We ran hybrid DFT (HSE06) on tetragonal CsPbClF2 in I4mm and found that its computed direct band gap is 5.35 eV.

When rhombohedral TlSnTeBr in R3m is calculated with hybrid DFT (HSE06), the computed direct band gap is 0.94 eV.

When monoclinic IBr2Cl in P21/m is calculated with hybrid DFT (HSE06), the computed direct band gap is 2.43 eV.

When LiSr2ReO6 in R-3 is calculated with hybrid DFT (HSE06), the computed direct band gap is 3.30 eV.

When orthorhombic K2TeSe2 in Cmc21 is calculated with hybrid DFT (HSE06), the computed direct band gap is 1.48 eV.

We ran r²SCAN+rVV10 on monoclinic MgIn2Se4 in P21/m and found that its computed direct band gap is 1.46 eV.

When monoclinic Cs3BiBr6 is calculated with hybrid DFT (HSE06), the computed direct band gap is 3.98 eV.

When orthorhombic NaBaPtH5 in Imm2 is calculated with DFT (PBEsol), the computed direct band gap is 1.27 eV.